HSE06 hybrid DFT predicts that Rb2B2Se7 in C2/c has a computed energy gap of 2.82 eV.
HSE06 hybrid DFT predicts that RbSrBrCl2 in P4/mbm has a computed energy gap of 6.00 eV.
HSE06 hybrid DFT predicts that FrHS3 in P21 has a computed energy gap of 2.81 eV.
HSE06 hybrid DFT gives C3H5N7O2 in Cc a computed energy gap of 4.16 eV.
HSE06 hybrid DFT gives thallium thorium tin sulfide (Tl2ThSnS4) in P2/m a computed energy gap of 1.35 eV.
HSE06 hybrid DFT gives barium gold bismuth phosphide (BaAu2BiP) in P21/m a computed energy gap of 0.00 eV.
r2SCAN+rVV10 predicts that zinc hafnium chloride (ZnHfCl6) in P-31c has a computed energy gap of 4.15 eV.
HSE06 hybrid DFT gives yttrium bismuth ruthenium oxide (YBi3Ru4O14) in R-3m a computed energy gap of 0.65 eV.
HSE06 hybrid DFT gives bismuth aluminum oxide (Bi3Al5O12) in Ia-3d a computed energy gap of 4.36 eV.
HSE06 hybrid DFT gives magnesium hafnium niobium nitride (MgHfNb2N4) in P2/m a computed energy gap of 0.00 eV.
HSE06 hybrid DFT gives TlAc(SeO4)2 in C2/m a computed energy gap of 5.33 eV.
HSE06 hybrid DFT gives thallium manganese chromium fluoride (Tl2MnCrF6) in I4/mmm a computed energy gap of 2.56 eV.